## AgKCsSb in P2$_1$/m, monoclinic, -2.4% biaxial strain in the (001) plane
MACE-MPA-0 (machine-learned potential) results
remark: without LO-TO splitting
maximum zone-center phonon frequency (no LO-TO splitting): 188 cm^-1

## ZnAu$_2$CaSr in Imm2, orthorhombic
r²SCAN+rVV10 results
volume: 24.1 Å³/atom

## ordered Mg$_{0.5}$Zn$_{0.5}$S in I$\bar{4}$2d, tetragonal
HSE06+BSE results
n at 589 nm including e–h interaction: 2.349

## AlIn$_3$PAs$_3$ in Pmm2, orthorhombic, at 4 GPa
r2SCAN meta-GGA results
remark: without LO-TO splitting
maximum zone-center phonon frequency (no LO-TO splitting): 414 cm^-1